{"compound": "gas-phase dissociative electron attachment e⁻ + ZnCpMe → ZnMe + Cp⁻", "method": "B2GP-PLYP-D3(BJ)//ωB97X-D3(BJ)", "remark": "not checked against measurements", "thermochemical threshold energy at 0 K [eV]": 1.26}
{"compound": "the gas-phase dissociative electron attachment e⁻ + MoFCl3 → MoCl3⁻ + F", "method": "B2GP-PLYP-D3(BJ)//ωB97X-D3(BJ)", "remark": "not checked against measurements", "thermochemical threshold energy at 0 K [eV]": 2.26}
{"compound": "gas-phase dissociative electron attachment e⁻ + SiCl2(NCMe) → SiCl(NCMe) + Cl⁻", "system": "NCMe: acetonitrile", "method": "ωB97M-V//ωB97X-D3(BJ)", "remark": "not checked against measurements", "thermochemical threshold energy at 0 K [eV]": 0.58}
{"compound": "gas-phase electron-impact dissociative ionization e + NbI₅ → NbI₄⁺ + I + 2e", "method": "PBE0-D3(BJ)//ωB97X-D3(BJ)", "remark": "not checked against measurements", "thermochemical threshold energy at 0 K [eV]": 8.57}
{"compound": "the gas-phase dissociative ionization e⁻ + S(O)H → SO + H⁺ + 2 e⁻", "method": "r2SCAN-D4//ωB97X-D3(BJ)", "remark": "not checked against measurements", "thermochemical threshold energy at 0 K [eV]": 16.02}
{"compound": "the gas-phase dissociative ionization e⁻ + IrH(chd) → Ir(chd)⁺ + H + 2 e⁻", "system": "chd: 1,3-cyclohexadiene", "method": "B2GP-PLYP-D3(BJ)//ωB97X-D3(BJ)", "remark": "not checked against measurements", "thermochemical threshold energy at 0 K [eV]": 9.70}
{"compound": "gas-phase dissociative electron attachment e⁻ + Hacnac → acnac + H⁻", "system": "parent molecule: 4-methylamino-3-penten-2-one, acnac: the neutral radical of the 4-methylamino-3-penten-2-onato ligand", "method": "ωB97M-V//ωB97X-D3(BJ)", "remark": "not checked against measurements", "thermochemical threshold energy at 0 K [eV]": 3.31}
{"compound": "gas-phase dissociative ionization e⁻ + Ru(allyl)Br(CO)2 → Ru(allyl)Br(CO)⁺ + CO + 2 e⁻", "method": "B2GP-PLYP-D3(BJ)//ωB97X-D3(BJ)", "remark": "not checked against measurements", "thermochemical threshold energy at 0 K [eV]": 9.55}